Computed values

crystal, symmetry, theory, density [g/cm³], energy above competing phases [meV/atom], cohesive energy [eV/atom]
K2VO2(AsO4), "P1, No. 1", r²SCAN+rVV10, 3.23, 21, 4.81